DFT results

At the DFT (r2SCAN) level, the neutral V(P) defect in chalcopyrite In₀.₅Ga₀.₅P (at the P-rich extreme) shows a defect formation energy of 3.34 eV.
According to DFT (r2SCAN), Si interstitial migration in cubic AlAs (F4̄3m) (zinc-blende, q=0) (remark: At the highest saddle the closed shell isn't the lowest electronic state; If the spin changes on the way, to 2 unpaired electrons, the barrier in r2SCAN could be as low as 0.52 eV) has a migration barrier (in all three dimensions) of 0.64 eV.
At the DFT (r2SCAN) level, the (10-10) surface of NiAs-type NiBi (P63/mmc) (ending in Bi over 2 Ni) shows a surface energy of 0.74 J/m².
At the r2SCAN with HSE06 band edges level, the Sn(Bi) defect in monoclinic BiMgVO₅ (P2₁/c) (at the allowed chemical potentials that minimize its formation energy) (remark: further charges may be stable) shows a formation energy with Fermi level at valence band top (charge +1) of -0.96 eV, a formation energy with Fermi level at valence band top (charge 0) of 1.49 eV and a formation energy with Fermi level at valence band top (charge -1) of 3.90 eV.
At the r2SCAN+rVV10 with HSE06 band edges level, the Iᵢ defect in monoclinic HfI₄ (C2/c) (at the allowed chemical potentials that minimize its formation energy) shows a formation energy with Fermi level at valence band top (charge +3) of 1.68 eV, a formation energy with Fermi level at valence band top (charge +1) of 1.33 eV, a formation energy with Fermi level at valence band top (charge 0) of 2.96 eV and a formation energy with Fermi level at valence band top (charge -1) of 4.32 eV.
According to hybrid DFT (HSE06), a configurationally random alloy of Y₀.₇Sc₁.₃Si₂O₇ (C2/m) (remark: The cell didn't keep the structure that is given, since the atoms of one kind of site moved 0.12 Å together, so its values are those of a distorted form) has a calculated band gap of 6.41 eV.
At the r2SCAN with HSE06 band edges level, the Cdᵢ defect in monoclinic ordered Hg₀.₅Cd₀.₅O (C2/m) (remark: further charges may be stable; The perfect crystal gains by a distortion that a defect or a carrier set off in the larger supercell, so it is probably unstable at 0 K, and these numbers are for the undistorted form) shows a zero phonon line (hole capture at charge +1) of 0.98 eV, a relaxation energy (hole capture at charge +1) of 0.29 eV, a mean phonon energy (hole capture at charge +1) of 34 meV, a classical barrier to nonradiative capture (hole capture at charge +1) of 0.40 eV, an emission peak if radiative (hole capture at charge +1) of 0.68 eV and an emission width at 300 K (hole capture at charge +1) of 0.31 eV.
According to r2SCAN with HSE06 band edges, Co on Ca's site in SrCa5S6 (C2/m) (site 4h at 0 0.17 0.5) has a transition level above valence band (+2/+1) of 0.12 eV, a transition level below conduction band (+2/+1) of 3.30 eV, a transition level above valence band (+1/0) of 0.37 eV, a transition level below conduction band (+1/0) of 3.05 eV, a transition level above valence band (0/-1) of 2.14 eV and a transition level below conduction band (0/-1) of 1.29 eV.